crystal  space group  system  functional  average DOS within approximately ±0.2 eV of the Fermi level [states/eV per atom]
Rh3V2Mg  P4/mmm, tetragonal  -  SG4  1.136
Al4CuRh5  P4/mmm, tetragonal  (110) surface, 4.2 Å thick film  hybrid DFT (HSE06)  0.387